DFT results

Al2 N4 Sn1 Zn1 in I-4, no. 82, in the ZnGa2SnN4 lattice; r²SCAN; average nearest-neighbour interatomic distance: 1.963 Å; average Al-site bond length (4 nearest neighbors): 1.921 Å